tetragonal MnPt₉Au₂ in P4/mmm, No. 123 / OFR2 / magnetization M 0.38 Bohr magnetons per atom
orthorhombic Pb₄SSe₃ in Cmmm, No. 65 / PET-OMat-S (machine-learned potential) / volume per atom 29.3 Å³ per atom
LiNbO3-type zinc metatitanate in R3c, No. 161, +2.4% [0001] uniaxial strain / hybrid DFT (HSE06) / theoretical lowest direct band-gap energy E_dir 4.669 eV / strain energy per atom 3.680 meV/atom / axial stress under uniaxial loading (tensile positive) 5.070 GPa; vs measured: unstrained ZnTiO3 (R-3): band gap 3.1 eV
tetragonal CoNi₁₂Au₃ in P4/mmm, No. 123 / DFT (r2SCAN) / theoretical density 11.84 g/cm^3 / avg. NN distance r_NN 2.517 Å / unit-cell edge length a 3.631 Å / c lattice constant 14.40 Å / mean distance between the gold site and the 12 closest atoms 2.589 Å
TaSSe, 2D sheet, uniaxially strained by +3% along a shortest lattice vector / DFT (LDA) (remark: doubtful) / vacuum work function 5.95 eV
monoclinic Al₅Ga₃As₆Sb₂ in Cm, No. 8 / DFT (r2SCAN) / heat of formation -0.44 eV per atom
V4CrSi3 in I4/mcm / SevenNet-0 (machine-learned potential) / G_H 47.02 GPa / Hill-averaged Young's modulus 130.1 GPa / elastic modulus C11 269.6 GPa / elastic modulus C12 156.1 GPa / elastic modulus C13 137.8 GPa / elastic modulus C33 265.1 GPa
rhombohedral NaTbTe₂ in R3̄m, No. 166 / MACE-MPA-0 (machine-learned potential) (remark: without LO-TO splitting) / maximum zone-center phonon frequency (no LO-TO splitting) 155 1/cm